Calculated properties

PBEsol gives Sn4Cd3PbSe2Te6 (No. 6) an average volume per atom of 28.6 Å^3/atom.
HSE06 predicts that hanawaltite (Hg7O3Cl2) ((001) in-plane biaxial strain of +2%, no out-of-plane cell relaxation) has a calculated bandgap of 1.88 eV.